Relaxed structures from a DFT study of Te on Si's site at the 90° Shockley partial in Si (Fd-3m)

They can include metastable forms and reference structures, such as a clean host or a free molecule. Learned potentials proposed many of the starting structures, and made any amorphous part.

The defect in the dipole's cell (Si575Te), relaxed in r2SCAN:
576
Lattice="18.8433 -18.9121 -0.0004 21.0148 18.9121 -0.0003 0 0 15.3992" pbc="T T T"
Si 16.461 -12.989 0.039
Si 23.086 -12.988 0.045
Si 18.675 -12.201 0.036
Si 25.258 -12.152 0.04
Si 11.93 -9.856 0.026
Si 7.475 -6.66 0.048
Si 9.705 -5.791 0.045
Si 30.744 3.358 0.035
Si 30.723 5.78 0.03
Si 32.953 6.657 0.037
Si 26.254 9.055 0.003
Si 28.495 9.852 0.029
Si 15.173 12.171 0.026
Si 21.756 12.212 0.033
Si 17.348 13.002 0.031
Si 23.971 12.999 0.044
Si 21.012 -16.15 0.094
Si 16.562 -15.349 0.076
Si 9.695 -3.374 0.067
Si 31.846 -2.877 0.059
Si 5.072 -2.749 0.103
Si 35.368 2.756 0.08
Si 8.647 2.899 0.129
Si 4.344 3.57 0.098
Si 17.256 15.353 0.072
Si 23.876 15.359 0.083
Si 19.431 16.164 0.082
Si 31.508 -0.575 0.166
Si 37.978 -0.388 0.158
Si 2.491 0.405 0.179
Si 35.73 0.403 0.192
Si 4.745 -0.392 0.253
Si 9.091 0.621 0.53
Si 11.357 0.63 1.427
Te 29.053 -0.499 1.721
Si 15.734 -0.396 1.698
Si 26.38 -3.592 1.838
Si 13.145 -3.476 1.826
Si 19.888 -3.543 1.84
Si 28.623 -3.048 1.837
Si 15.444 -2.743 1.825
Si 22.122 -2.735 1.837
Si 22.365 -0.382 1.787
Si 17.993 0.395 1.766
Si 24.611 0.418 1.75
Si 18.277 2.744 1.824
Si 24.946 2.757 1.846
Si 11.774 2.912 1.787
Si 13.988 3.598 1.808
Si 20.512 3.552 1.84
Si 14.052 5.937 1.847
Si 15.292 -9.844 1.926
Si 21.944 -9.845 1.922
Si 28.521 -9.792 1.872
Si 17.523 -9.058 1.918
Si 24.14 -9.039 1.915
Si 30.742 -6.784 1.87
Si 17.553 -6.695 1.879
Si 24.151 -6.697 1.881
Si 13.082 -5.858 1.879
Si 19.785 -5.903 1.875
Si 26.359 -5.934 1.864
Si 27.246 3.484 1.851
Si 20.626 5.911 1.874
Si 27.332 5.863 1.893
Si 29.597 6.613 1.948
Si 16.258 6.705 1.869
Si 22.859 6.702 1.884
Si 9.686 6.803 1.865
Si 16.282 9.048 1.905
Si 22.897 9.065 1.919
Si 11.905 9.812 1.871
Si 25.129 9.848 1.931
Si 18.478 9.855 1.915
Si 17.7 -16.143 2.009
Si 19.896 -15.349 2.01
Si 13.09 -13.027 1.968
Si 19.788 -12.994 1.967
Si 15.317 -12.215 1.958
Si 21.985 -12.199 1.963
Si 10.813 -9.033 1.953
Si 10.826 -6.627 1.957
Si 32.918 -5.972 1.954
Si 6.32 -5.889 1.978
Si 32.867 -3.641 2.002
Si 6.248 -3.516 2.015
Si 34.999 -2.758 2.003
Si 8.468 -2.65 2.027
Si 31.957 2.633 1.99
Si 5.441 2.769 2.034
Si 34.176 3.512 1.993
Si 7.568 3.663 2.041
Si 7.508 5.995 1.971
Si 29.61 9.022 1.953
Si 18.444 12.209 1.952
Si 25.108 12.218 1.963
Si 20.642 13.004 1.962
Si 20.541 15.36 2.002
Si 22.738 16.152 2.015
Si 1.423 -0.399 2.097
Si 34.623 -0.414 2.114
Si 39.033 0.41 2.084
Si 32.337 0.283 2.194
Si 5.811 0.422 2.203
Si 8.09 -0.311 2.389
Si 12.371 -0.305 3.422
Si 14.662 0.406 3.598
Si 12.023 -2.647 3.742
Si 19.057 -0.4 3.704
Si 25.537 -0.408 3.715
Si 21.302 0.412 3.722
Si 14.993 2.75 3.725
Si 10.773 3.761 3.737
Si 18.633 -9.847 3.848
Si 25.223 -9.824 3.845
Si 14.164 -9.056 3.846
Si 20.847 -9.054 3.842
Si 27.42 -9.051 3.801
Si 14.192 -6.674 3.808
Si 20.871 -6.697 3.807
Si 27.418 -6.731 3.792
Si 29.643 -6.072 3.792
Si 16.446 -5.906 3.799
Si 23.082 -5.897 3.804
Si 29.663 -3.768 3.802
Si 16.543 -3.543 3.757
Si 23.167 -3.543 3.773
Si 18.802 -2.753 3.762
Si 25.383 -2.761 3.773
Si 27.717 0.389 3.779
Si 28.339 2.687 3.796
Si 21.591 2.762 3.767
Si 17.214 3.54 3.752
Si 23.85 3.554 3.776
Si 17.321 5.896 3.789
Si 23.963 5.916 3.808
Si 10.78 6.067 3.777
Si 12.999 6.743 3.777
Si 19.536 6.7 3.802
Si 26.219 6.68 3.821
Si 13.004 9.063 3.797
Si 19.571 9.059 3.836
Si 15.2 9.839 3.833
Si 21.786 9.852 3.848
Si 21.011 -16.152 3.943
Si 16.553 -15.354 3.924
Si 16.454 -12.995 3.888
Si 23.084 -12.992 3.894
Si 18.669 -12.206 3.885
Si 25.255 -12.158 3.89
Si 11.924 -9.861 3.876
Si 7.477 -6.661 3.897
Si 9.706 -5.791 3.894
Si 9.697 -3.375 3.915
Si 31.781 -2.868 3.935
Si 35.355 2.751 3.929
Si 30.716 3.343 3.894
Si 4.343 3.568 3.948
Si 30.707 5.771 3.884
Si 32.941 6.648 3.888
Si 26.253 9.059 3.852
Si 28.495 9.851 3.877
Si 15.17 12.173 3.873
Si 21.756 12.212 3.882
Si 17.344 13.005 3.88
Si 23.972 12.998 3.893
Si 17.248 15.357 3.924
Si 23.876 15.358 3.932
Si 19.425 16.163 3.932
Si 5.072 -2.749 3.952
Si 37.945 -0.392 4.003
Si 2.492 0.403 4.028
Si 35.677 0.393 4.037
Si 8.648 2.899 3.978
Si 4.747 -0.393 4.102
Si 31.299 -0.581 4.234
Si 9.094 0.621 4.379
Si 11.36 0.631 5.276
Si 29.051 -0.607 5.364
Si 15.732 -0.396 5.552
Si 17.99 0.395 5.624
Si 11.774 2.913 5.637
Si 28.52 -9.795 5.724
Si 30.742 -6.792 5.726
Si 17.551 -6.696 5.731
Si 24.156 -6.696 5.731
Si 13.082 -5.857 5.729
Si 19.782 -5.905 5.728
Si 26.362 -5.929 5.714
Si 26.42 -3.593 5.692
Si 13.145 -3.476 5.676
Si 19.882 -3.546 5.695
Si 28.629 -2.893 5.676
Si 15.443 -2.743 5.676
Si 22.113 -2.738 5.698
Si 22.331 -0.384 5.668
Si 24.56 0.422 5.658
Si 18.276 2.744 5.676
Si 24.94 2.761 5.704
Si 27.24 3.512 5.724
Si 13.988 3.599 5.658
Si 20.51 3.552 5.695
Si 14.052 5.937 5.698
Si 20.626 5.911 5.725
Si 16.258 6.705 5.718
Si 22.858 6.703 5.738
Si 9.686 6.801 5.715
Si 11.906 9.806 5.723
Si 13.088 -13.025 5.818
Si 19.787 -12.995 5.816
Si 15.316 -12.215 5.807
Si 21.984 -12.2 5.813
Si 15.29 -9.844 5.775
Si 21.944 -9.846 5.772
Si 17.522 -9.059 5.768
Si 10.813 -9.031 5.803
Si 24.139 -9.039 5.765
Si 10.826 -6.625 5.807
Si 32.917 -5.972 5.8
Si 6.322 -5.89 5.827
Si 34.177 3.515 5.843
Si 27.324 5.883 5.752
Si 7.509 5.994 5.821
Si 29.594 6.62 5.802
Si 16.282 9.049 5.753
Si 29.609 9.027 5.803
Si 22.897 9.065 5.769
Si 25.13 9.848 5.782
Si 18.478 9.856 5.764
Si 18.444 12.21 5.8
Si 25.109 12.218 5.813
Si 20.642 13.004 5.811
Si 20.541 15.359 5.849
Si 17.697 -16.144 5.855
Si 19.894 -15.35 5.858
Si 32.856 -3.638 5.854
Si 6.25 -3.517 5.863
Si 34.991 -2.758 5.856
Si 8.47 -2.65 5.876
Si 1.418 -0.4 5.94
Si 39.023 0.408 5.921
Si 31.952 2.648 5.851
Si 5.443 2.769 5.882
Si 7.569 3.663 5.891
Si 22.738 16.152 5.862
Si 34.611 -0.412 5.988
Si 5.818 0.422 6.049
Si 32.314 0.301 6.133
Si 8.094 -0.312 6.236
Si 12.368 -0.304 7.273
Si 28.031 0.318 7.346
Si 25.733 -0.391 7.498
Si 14.659 0.407 7.451
Si 27.424 -6.729 7.64
Si 29.643 -6.051 7.636
Si 29.651 -3.747 7.61
Si 16.542 -3.542 7.61
Si 23.193 -3.531 7.62
Si 18.801 -2.752 7.617
Si 25.413 -2.736 7.605
Si 12.022 -2.647 7.592
Si 19.049 -0.399 7.567
Si 21.291 0.414 7.595
Si 28.392 2.661 7.614
Si 14.991 2.75 7.576
Si 21.591 2.764 7.622
Si 17.213 3.54 7.603
Si 23.851 3.556 7.634
Si 10.772 3.761 7.588
Si 17.321 5.895 7.638
Si 10.779 6.066 7.628
Si 12.998 6.743 7.628
Si 16.458 -12.99 7.737
Si 23.086 -12.991 7.743
Si 18.673 -12.203 7.735
Si 25.257 -12.156 7.739
Si 11.929 -9.853 7.727
Si 18.637 -9.843 7.697
Si 25.226 -9.823 7.694
Si 14.167 -9.051 7.696
Si 20.852 -9.049 7.692
Si 27.422 -9.048 7.652
Si 7.476 -6.659 7.747
Si 14.194 -6.67 7.659
Si 20.88 -6.691 7.656
Si 16.447 -5.904 7.651
Si 23.094 -5.886 7.652
Si 9.706 -5.79 7.744
Si 30.73 3.377 7.748
Si 30.718 5.792 7.737
Si 23.962 5.918 7.663
Si 19.535 6.701 7.652
Si 26.216 6.686 7.68
Si 32.95 6.66 7.739
Si 13.003 9.063 7.651
Si 19.571 9.059 7.684
Si 26.252 9.064 7.708
Si 15.2 9.838 7.68
Si 21.786 9.852 7.697
Si 28.495 9.854 7.729
Si 15.171 12.173 7.719
Si 21.758 12.211 7.73
Si 17.346 13.003 7.729
Si 23.973 12.998 7.742
Si 21.014 -16.151 7.789
Si 16.559 -15.35 7.772
Si 9.696 -3.374 7.766
Si 31.782 -2.885 7.799
Si 5.075 -2.75 7.799
Si 37.958 -0.392 7.849
Si 35.362 2.756 7.778
Si 8.647 2.899 7.829
Si 4.345 3.569 7.796
Si 17.25 15.355 7.772
Si 23.879 15.357 7.779
Si 19.428 16.162 7.779
Si 4.753 -0.392 7.945
Si 2.502 0.405 7.865
Si 35.697 0.4 7.887
Si 31.33 -0.604 8.158
Si 9.091 0.621 8.23
Si 11.356 0.631 9.127
Si 29.089 -0.603 9.19
Si 15.727 -0.396 9.405
Si 26.44 -3.576 9.53
Si 13.143 -3.475 9.527
Si 19.896 -3.54 9.543
Si 28.658 -2.887 9.512
Si 15.441 -2.742 9.527
Si 22.132 -2.733 9.542
Si 22.412 -0.384 9.492
Si 17.982 0.398 9.48
Si 24.682 0.405 9.456
Si 18.274 2.746 9.528
Si 24.971 2.752 9.543
Si 11.773 2.912 9.488
Si 13.986 3.599 9.509
Si 20.508 3.555 9.546
Si 14.051 5.938 9.549
Si 15.296 -9.838 9.625
Si 21.949 -9.841 9.621
Si 28.522 -9.792 9.574
Si 17.527 -9.054 9.618
Si 24.145 -9.032 9.615
Si 30.74 -6.778 9.572
Si 17.558 -6.691 9.58
Si 24.166 -6.688 9.58
Si 32.924 -5.981 9.65
Si 13.082 -5.856 9.579
Si 19.79 -5.899 9.577
Si 26.372 -5.915 9.56
Si 27.274 3.48 9.551
Si 20.624 5.913 9.576
Si 27.338 5.861 9.592
Si 16.257 6.703 9.566
Si 22.857 6.706 9.589
Si 9.686 6.803 9.566
Si 16.283 9.046 9.598
Si 22.896 9.068 9.621
Si 11.904 9.817 9.573
Si 18.479 9.853 9.612
Si 25.128 9.852 9.634
Si 18.448 12.206 9.647
Si 17.707 -16.139 9.701
Si 19.902 -15.346 9.706
Si 13.097 -13.016 9.667
Si 19.792 -12.99 9.665
Si 15.323 -12.208 9.658
Si 21.988 -12.195 9.662
Si 10.814 -9.028 9.653
Si 10.826 -6.623 9.657
Si 6.32 -5.888 9.677
Si 32.873 -3.651 9.705
Si 6.249 -3.515 9.714
Si 35.003 -2.759 9.706
Si 8.468 -2.649 9.726
Si 31.97 2.658 9.698
Si 5.441 2.77 9.732
Si 34.191 3.525 9.693
Si 7.568 3.664 9.741
Si 7.509 5.996 9.671
Si 29.598 6.627 9.653
Si 29.61 9.031 9.654
Si 25.107 12.221 9.665
Si 20.646 13.002 9.658
Si 20.547 15.357 9.695
Si 22.743 16.152 9.708
Si 1.44 -0.398 9.778
Si 34.659 -0.408 9.84
Si 39.059 0.416 9.752
Si 5.811 0.422 9.9
Si 32.381 0.319 9.996
Si 8.089 -0.311 10.088
Si 12.364 -0.304 11.124
Si 28.103 0.297 11.236
Si 14.653 0.407 11.301
Si 12.021 -2.647 11.443
Si 19.074 -0.399 11.402
Si 25.784 -0.39 11.354
Si 21.331 0.41 11.415
Si 14.989 2.75 11.426
Si 10.771 3.761 11.438
Si 18.643 -9.838 11.547
Si 25.229 -9.818 11.544
Si 14.17 -9.048 11.546
Si 20.857 -9.044 11.541
Si 27.425 -9.039 11.501
Si 14.196 -6.668 11.508
Si 20.887 -6.686 11.505
Si 27.431 -6.717 11.488
Si 29.648 -6.032 11.488
Si 16.45 -5.902 11.499
Si 23.101 -5.88 11.5
Si 29.666 -3.723 11.462
Si 16.547 -3.539 11.457
Si 23.209 -3.524 11.467
Si 18.807 -2.75 11.461
Si 25.433 -2.73 11.45
Si 28.411 2.652 11.463
Si 21.602 2.762 11.463
Si 17.21 3.543 11.453
Si 23.864 3.55 11.469
Si 17.319 5.899 11.49
Si 23.968 5.912 11.506
Si 10.779 6.067 11.479
Si 12.996 6.747 11.478
Si 19.533 6.703 11.503
Si 26.223 6.677 11.517
Si 13.002 9.068 11.499
Si 19.57 9.061 11.536
Si 15.204 9.829 11.528
Si 21.785 9.854 11.548
Si 21.012 -16.15 11.641
Si 16.573 -15.342 11.62
Si 16.467 -12.983 11.587
Si 23.086 -12.988 11.594
Si 18.68 -12.197 11.584
Si 25.258 -12.152 11.59
Si 11.932 -9.85 11.576
Si 7.475 -6.658 11.598
Si 9.705 -5.79 11.594
Si 9.694 -3.374 11.616
Si 31.808 -2.884 11.643
Si 35.382 2.765 11.623
Si 30.744 3.382 11.594
Si 4.344 3.571 11.647
Si 30.725 5.795 11.584
Si 32.956 6.665 11.589
Si 26.255 9.058 11.552
Si 28.495 9.855 11.579
Si 15.181 12.159 11.564
Si 21.756 12.213 11.582
Si 17.353 12.997 11.576
Si 23.971 13 11.594
Si 17.265 15.347 11.616
Si 23.876 15.36 11.632
Si 19.44 16.16 11.624
Si 5.072 -2.748 11.651
Si 38.016 -0.389 11.677
Si 2.493 0.405 11.722
Si 35.79 0.419 11.699
Si 8.646 2.9 11.679
Si 4.747 -0.392 11.8
Si 31.415 -0.593 11.988
Si 9.088 0.621 12.081
Si 11.353 0.631 12.978
Si 29.192 -0.586 13.118
Si 15.733 -0.396 13.247
Si 22.41 -0.384 13.334
Si 17.993 0.397 13.315
Si 24.676 0.406 13.288
Si 11.772 2.912 13.337
Si 28.522 -9.79 13.423
Si 30.742 -6.772 13.422
Si 17.559 -6.689 13.429
Si 24.171 -6.683 13.429
Si 13.083 -5.856 13.429
Si 19.791 -5.898 13.424
Si 26.377 -5.907 13.41
Si 26.455 -3.565 13.379
Si 13.144 -3.475 13.375
Si 19.897 -3.539 13.389
Si 28.672 -2.861 13.37
Si 15.443 -2.742 13.375
Si 22.133 -2.732 13.384
Si 18.277 2.746 13.373
Si 24.968 2.753 13.389
Si 27.269 3.488 13.384
Si 13.986 3.599 13.358
Si 20.513 3.553 13.389
Si 14.051 5.938 13.397
Si 20.626 5.912 13.423
Si 27.338 5.867 13.438
Si 16.256 6.706 13.419
Si 22.86 6.702 13.434
Si 9.686 6.805 13.415
Si 11.903 9.821 13.424
Si 13.108 -13.009 13.516
Si 19.792 -12.99 13.516
Si 15.331 -12.202 13.507
Si 21.988 -12.194 13.513
Si 15.299 -9.834 13.475
Si 21.951 -9.839 13.471
Si 17.53 -9.051 13.467
Si 10.815 -9.029 13.503
Si 24.147 -9.028 13.464
Si 10.826 -6.624 13.507
Si 32.934 -5.996 13.491
Si 6.32 -5.889 13.528
Si 32.895 -3.675 13.538
Si 35.019 -2.764 13.543
Si 31.998 2.669 13.532
Si 34.208 3.537 13.54
Si 7.509 5.997 13.521
Si 29.601 6.624 13.501
Si 16.282 9.05 13.454
Si 29.611 9.029 13.503
Si 22.897 9.065 13.469
Si 25.13 9.847 13.481
Si 18.478 9.855 13.465
Si 18.446 12.208 13.501
Si 25.108 12.218 13.514
Si 20.643 13.005 13.512
Si 17.704 -16.14 13.556
Si 19.899 -15.346 13.559
Si 6.247 -3.515 13.565
Si 8.467 -2.65 13.577
Si 1.428 -0.397 13.642
Si 34.774 -0.402 13.63
Si 39.041 0.413 13.624
Si 5.44 2.77 13.583
Si 7.567 3.664 13.591
Si 20.544 15.36 13.55
Si 22.74 16.154 13.563
Si 32.562 0.361 13.731
Si 5.809 0.422 13.752
Si 8.087 -0.311 13.939
Si 12.368 -0.305 14.972
Si 27.975 0.377 14.964
Si 14.66 0.406 15.147
Si 19.065 -0.399 15.246
Si 25.711 -0.387 15.223
Si 27.43 -6.715 15.337
Si 29.649 -6.03 15.344
Si 16.448 -5.904 15.348
Si 23.096 -5.883 15.348
Si 29.7 -3.715 15.294
Si 16.545 -3.541 15.306
Si 23.194 -3.526 15.316
Si 18.805 -2.751 15.308
Si 25.418 -2.734 15.29
Si 12.022 -2.647 15.292
Si 21.316 0.411 15.255
Si 14.992 2.75 15.274
Si 28.39 2.693 15.318
Si 21.597 2.761 15.311
Si 17.214 3.541 15.301
Si 23.859 3.55 15.316
Si 10.772 3.762 15.288
Si 17.321 5.897 15.339
Si 10.779 6.067 15.328
Si 12.997 6.745 15.327
Si 13.003 9.065 15.346
Si 18.639 -9.841 15.397
Si 25.228 -9.817 15.393
Si 14.168 -9.052 15.396
Si 20.853 -9.047 15.391
Si 27.425 -9.038 15.351
Si 14.195 -6.671 15.358
Si 20.882 -6.688 15.354
Si 23.966 5.912 15.355
Si 19.536 6.701 15.351
Si 26.222 6.674 15.368
Si 19.571 9.059 15.386
Si 15.201 9.838 15.384
Si 21.786 9.852 15.397
